ZnAu2AlBa in I-4m2, #119, with the lattice vectors of BaMgAu2Zn by PBEsol -> density of states within about 0.2 eV of the Fermi energy 0.522 states/eV per atom, directionally averaged bare plasma frequency 5.160 eV, Drude plasma frequency for light polarized in the basal plane 5.760 eV, unscreened plasma frequency along c 3.676 eV, ⟨ρλ⟩ (orientational average) 13.78 10⁻¹⁶ Ω m², in-plane ρ0 × λ (⊥ c) 11.44 10⁻¹⁶ Ω m²
Al2RuTi in Fm-3m, #225, with the lattice vectors of TiAgAl2 by PBEsol+SOC -> density of states within about 0.2 eV of the Fermi energy 1.184 states/eV per atom, maximum atom-resolved spin moment 0.373 μ_B, largest single-atom μ_orb (magnitude) 0.012 μ_B
Pd2TaHf3 in P4mm, #99 by WC (remark: doubtful: the result may owe much to the strain of another method's geometry) -> density of states within about 0.2 eV of the Fermi energy 0.617 states/eV per atom
AgCuCa in Imma, #74 by rev-vdW-DF2 -> density of states within about 0.2 eV of the Fermi energy 0.602 states/eV per atom
MgAgPdPt in Pmmm, #47 by HSEsol -> density of states within about 0.2 eV of the Fermi energy 0.304 states/eV per atom, average electron speed at the Fermi level 8.290 10⁵ m/s
W2TiSb in P42/mmc, #131 by BEEF-vdW -> density of states within about 0.2 eV of the Fermi energy 0.544 states/eV per atom
AuNi in P4/nmm, #129 by LDA -> density of states within about 0.2 eV of the Fermi energy 1.203 states/eV per atom, average electron speed at the Fermi level 2.173 10⁵ m/s, spin polarisation in the vicinity of the Fermi level -59.84 %, maximum atom-resolved spin moment 0.460 μ_B
Ba3La in P4/mmm by HSE06 (remark: doubtful) -> density of states within about 0.2 eV of the Fermi energy 0.903 states/eV per atom
Sn3PbSi2 in Imm2, +3.6% biaxial strain in the (100) plane by WC -> density of states within about 0.2 eV of the Fermi energy 0.175 states/eV per atom
Hf3MgO4 in Pm-3m, #221 by r²SCAN -> density of states within about 0.2 eV of the Fermi energy 0.535 states/eV per atom
CoRuLaAs2 in I-4m2, #119, with the lattice vectors of SrRuCoAs2 by BEEF-vdW -> density of states within about 0.2 eV of the Fermi energy 0.569 states/eV per atom
Ga2Ti6C in P4/mmm, #123, uniaxially strained by -1% along [001] by LDA -> density of states within about 0.2 eV of the Fermi energy 1.048 states/eV per atom, strain-induced change in total energy 0.764 meV per atom, uniaxial stress (tension positive) -1.457 GPa
ScAu2Al in Fm-3m by PBEsol+SOC -> density of states within about 0.2 eV of the Fermi energy 0.455 states/eV per atom, average electron speed at the Fermi level 6.790 10⁵ m/s
MgLaAl2 in P4/mmm by optB88-vdW -> density of states within about 0.2 eV of the Fermi energy 0.459 states/eV per atom
SnTi2N in R-3m, #166, with the lattice vectors of Ti2GeN by HSE06 -> density of states within about 0.2 eV of the Fermi energy 0.499 states/eV per atom, average electron speed at the Fermi level 5.230 10⁵ m/s
InGa2BSb4 in Pm, +3% biaxial strain in the (001) plane by AM05 (remark: doubtful: the average over energy may be far from the value at the Fermi level itself, and can even change the other way) -> density of states within about 0.2 eV of the Fermi energy 0.078 states/eV per atom
AlMgB4 in P6/mmm, #191 by LDA -> density of states within about 0.2 eV of the Fermi energy 0.114 states/eV per atom
Cd2AgSc in Fm-3m, #225, ε_biax = +1.6% in the (111) plane, all other strains zero by r²SCAN -> density of states within about 0.2 eV of the Fermi energy 0.445 states/eV per atom, average electron speed at the Fermi level 5.812 10⁵ m/s, strain-induced change in total energy 5.827 meV per atom, average in-plane stress (σxx + σyy)/2 (tensile > 0) 2.865 GPa
NbV2C2 in C2/c, #15 by WC -> density of states within about 0.2 eV of the Fermi energy 0.560 states/eV per atom
Sn2Cd2HgTe5 in Imm2, #44, with the lattice vectors of HgPb2Sn2Te5 by PBEsol -> density of states within about 0.2 eV of the Fermi energy 0.299 states/eV per atom
ZnCuBa2 in R3m, #160 by r2SCAN+D3(BJ) -> density of states within about 0.2 eV of the Fermi energy 0.861 states/eV per atom, average electron speed at the Fermi level 3.796 10⁵ m/s
NiRuW2 in Pmm2, #25, uniaxial strain ∥ [001]: +2%, transverse dimensions constant by r2SCAN-L (remark: doubtful: the average over energy may be far from the value at the Fermi level itself, and can even change the other way) -> density of states within about 0.2 eV of the Fermi energy 0.978 states/eV per atom
Sn2Ni3Cu2 in R-3m, #166 by r2SCAN+rVV10 -> density of states within about 0.2 eV of the Fermi energy 0.466 states/eV per atom
AlHfSc2N in P4/mmm, #123 by v2-sregTM -> density of states within about 0.2 eV of the Fermi energy 0.504 states/eV per atom